First-principles data

SevenNet-l3i5 (machine-learned potential) predicts that Ta7Ti in P4/mmm has an energy of formation of 0.03 eV/atom.

HISS predicts that CoNi3 in I4/mmm has a density of states within about 0.2 eV of the Fermi level of 0.368 states/eV per atom, a spin polarisation near the Fermi level of -46.15 % and a largest spin moment on one atom of 2.250 μB. Measurements on CoNi3 (Fm-3m) find an ordered moment of 1.9 μB (for Co, neutron diffraction).

r2SCAN predicts that CaInSn in P63/mmc has a volume of 26.9 Å³/atom.

LDA (VWN) gives L12 CoPt3 (moments aligned in the same direction) a density of states within about 0.4 eV of the Fermi level of 1.365 states/eV per atom, a spin polarisation near the Fermi level of -40.92 % and a largest spin moment on one atom of 1.866 μB. Measurements on CoPt3 (Cu3Au type, Pm-3m) find an ordered moment of 1.64 μB (for Co, atomically ordered).

r2SCAN predicts that Br2ClHK4 in P2/m has a shear modulus (Hill average) of 9.10 GPa, a Young's modulus (Hill average) of 22.92 GPa, a Poisson's ratio (Hill average) of 0.260, a longitudinal speed of sound in a polycrystal of 3.498 km/s and a transverse speed of sound in a polycrystal of 1.994 km/s.

PBEsol predicts that As2In5P3 in C2 has a volume of 26.5 Å³/atom.

HSEsol gives orthorhombic BeSiN2 in Pna21 (+1.5% biaxial strain in the (001) plane) a theoretical band gap of 6.41 eV.

PBEsol predicts that Ti2GaN in R-3m has an elastic Debye temperature of 594.5 K.

BEEF-vdW predicts that Ge2NiSi2Zr3 in Pmm2 (10 GPa) has a volume of 16.2 Å³/atom.

PBEsol gives Ti2PdAg in Fm-3m (remark: doubtful: the cell is unstable against strain in DFT) an elastic constant C11 of 128.6 GPa, an elastic constant C12 of 151.7 GPa and an elastic constant C44 of 37.68 GPa.

HSE06 predicts that CsTiI3 in P63/mmc (+2% biaxial strain in the (10-10) plane) has a net moment of 0.40 μB/atom.

PET-OMAD-S (machine-learned potential) gives Ni2CuIn5 in Imm2 (at 12 GPa) a volume of 16.9 Å³/atom.

r2SCAN gives Zn2LuSbO6 in C2/m an onset of strong absorption (10 per μm) of 4.461 eV, a reflectance at 589 nm of 12.48 %, a refractive index at 589 nm of 2.092, an extinction coefficient at 589 nm of 0.000, a refractive index at 193 nm of 2.364 and an extinction coefficient at 193 nm of 0.498.

PBEsol gives Co2InNi2U in Imm2 an energy of formation of -0.16 eV/atom.

r2SCAN gives magnesium tetraboride (MgB4) in Pnma a hole mass (harmonic mean over directions) of 0.240 m_e.

PBEsol predicts that B12Nb in Fm-3m has a Poisson's ratio (Hill average) of 0.210, a longitudinal speed of sound in a polycrystal of 11.27 km/s, a transverse speed of sound in a polycrystal of 6.833 km/s and an elastic Debye temperature of 1147 K.